Computed values

rev-vdW-DF2 predicts that an ordered monolayer of the thiol C12H26S (R-SH → RS* + H*, R = dodecyl, H* on a surface anion) on bare MgO(100) (3.25 molecules per nm², 2 per cell) (remark: this kind of calculation missed its lab check; such changes were mostly too negative; protons moved, so the layer isn't quite the equation's product) has a WF shift vs. uncoated substrate (flat-band vacuum-level step) of 0.48 eV.

transition-state theory on HSE06-D3(BJ)//r2SCAN+rVV10 gives the reaction SiH4(g) → SiH3* + H* (dissociative adsorption) at two atoms of one trimer (bare As and bare As) on InAs(111)B-2×2 free of foreign adsorbates (1.92 nm² surface cell) (remark: r2SCAN+rVV10 missed its lab check on barriers) a log₁₀ of the rate of crossing the barrier from the gas, per free site, in s⁻¹, at p = 1 Torr and T = 400 °C of -8.5, a log₁₀ of the rate of crossing the barrier from the gas, per free site, in s⁻¹, at p = 1 Torr and T = 550 °C of -6.3, a log₁₀ of the rate of crossing the barrier from the gas, per free site, in s⁻¹, at p = 1 Torr and T = 700 °C of -4.7, a common logarithm of the rate constant in s⁻¹ for the adsorbed reactant to cross the barrier at 400 °C of -2.6, a common logarithm of the rate constant in s⁻¹ for the adsorbed reactant to cross the barrier at 550 °C of 0.0 and a common logarithm of the rate constant in s⁻¹ for the adsorbed reactant to cross the barrier at 700 °C of 1.8.